DFT results

Calculations on a dilute Cu solute in Ti3TaNbC4N (Cm) with DFT (r2SCAN) yield a copper heat of solution of 2.99 eV, a solution energy of Cu referenced to its chemical potential at saturation of 2.99 eV, a relaxation volume of the Cu solute of 0.8 Å3 and an enthalpy of solution at saturation relative to that from the pure element of 0.00 eV.
With DFT (r2SCAN), we obtain for a dilute Cu solute in Sc2HfZrCN3 (R3m) a copper heat of solution of 2.91 eV, a solution energy of Cu referenced to its chemical potential at saturation of 2.91 eV, a relaxation volume of the Cu solute of 0.8 Å3 and an enthalpy of solution at saturation relative to that from the pure element of 0.00 eV.
With DFT (r2SCAN), we obtain for a dilute Cu impurity in WTi₂HfC₄ (P6₃/mmc) a copper heat of solution of 3.36 eV, a solution energy of Cu referenced to its chemical potential at saturation of 3.36 eV, a relaxation volume of the Cu solute of 9.6 Å3 and an enthalpy of solution at saturation relative to that from the pure element of 0.00 eV.
With DFT (r2SCAN), we obtain for a dilute Cu solute in HfTaC (P3m1) a copper heat of solution of 2.35 eV, a solution energy of Cu referenced to its chemical potential at saturation of 2.56 eV, a relaxation volume of the Cu solute of 11.5 Å3 and an enthalpy of solution at saturation relative to that from the pure element of 0.21 eV.
Calculations on a dilute Cu impurity in AlCo₄FeMnSi (P4/mmm) with DFT (r2SCAN) yield a copper heat of solution of 0.28 eV, a solution energy of Cu referenced to its chemical potential at saturation of 0.38 eV, a relaxation volume of the Cu solute of 5.1 Å3 and an enthalpy of solution at saturation relative to that from the pure element of 0.10 eV.
With DFT (r2SCAN), we obtain for a dilute Cu impurity in W₃B₂C₂ (P6₃/mmc) a copper heat of solution of 3.30 eV, a solution energy of Cu referenced to its chemical potential at saturation of 3.30 eV, a relaxation volume of the Cu solute of -1.0 Å3 and an enthalpy of solution at saturation relative to that from the pure element of 0.00 eV.
Calculations on a dilute Cu solute in Fe9Co17Al6 (Fm-3m) with DFT (r2SCAN) yield a copper heat of solution of 0.77 eV, a solution energy of Cu referenced to its chemical potential at saturation of 0.77 eV, a relaxation volume of the Cu solute of 1.3 Å3 and an enthalpy of solution at saturation relative to that from the pure element of 0.00 eV.
Calculations on a dilute Cu impurity in Mo₄Ta (I4/m) with DFT (r2SCAN) yield a copper heat of solution of 1.50 eV, a solution energy of Cu referenced to its chemical potential at saturation of 1.50 eV, a relaxation volume of the Cu solute of -5.0 Å3 and an enthalpy of solution at saturation relative to that from the pure element of 0.00 eV.
Calculations on a dilute Cu impurity in Zr₄SiCN₄ (R3m) with DFT (r2SCAN) yield a copper heat of solution of 1.29 eV, a solution energy of Cu referenced to its chemical potential at saturation of 1.48 eV, a relaxation volume of the Cu solute of 1.7 Å3 and an enthalpy of solution at saturation relative to that from the pure element of 0.19 eV.
Calculations on a dilute Cu solute in Hf6Ti3C2N6 (P-31m) with DFT (r2SCAN) yield a copper heat of solution of 2.38 eV, a solution energy of Cu referenced to its chemical potential at saturation of 2.46 eV, a relaxation volume of the Cu solute of 10.9 Å3 and an enthalpy of solution at saturation relative to that from the pure element of 0.09 eV.
Calculations on a dilute Cu impurity in rock salt TiN (Fm-3m) with DFT (r2SCAN) yield a copper heat of solution of 1.72 eV, a solution energy of Cu referenced to its chemical potential at saturation of 1.72 eV, a relaxation volume of the Cu solute of 0.4 Å3 and an enthalpy of solution at saturation relative to that from the pure element of 0.00 eV.
With DFT (r2SCAN), we obtain for a dilute Cu impurity in MoC (P4₂mc) a copper heat of solution of 3.92 eV, a solution energy of Cu referenced to its chemical potential at saturation of 3.92 eV, a relaxation volume of the Cu solute of -1.5 Å3 and an enthalpy of solution at saturation relative to that from the pure element of 0.00 eV.